DFT results

TiV2Tc2Co in P42/mmc by r2SCAN meta-GGA -> maximum magnetic moment on an individual atom 1.43 μB, magnetisation μ_0M 0.16 T, spin polarization ratio at the Fermi energy (absolute value) 8 %, E(lowest non-FM order) − E(FM) 31 meV per magnetic atom
FeTi2O5 in Cmcm by r2SCAN meta-GGA -> maximum magnetic moment on an individual atom 3.40 μB, magnetisation μ_0M 0.00 T, E(lowest non-FM order) − E(FM) -31 meV per magnetic atom